An In atom (bonded to 5 O; 3.70 Å from the defect) at interstitial H (charge -1; as a hydroxyl; nearest metals Ga at 2.4 Å, In at 2.8 Å, In at 3.0 Å, In at 3.1 Å and In at 3.1 Å) in amorphous indium gallium zinc oxide with an atomic ratio of In:Ga:Zn = 10:1:1 was studied in HSE06 on r²SCAN geometries (remark: such values missed their lab check, which had only other elements; a learned potential made the glass; metals trap two of the electrons, and in HSE06 such forms are almost never as stable as charge +1; includes a lasting rearrangement of the glass), where its ¹¹⁵In nuclear quadrupole coupling constant (C_Q) equals -170 MHz.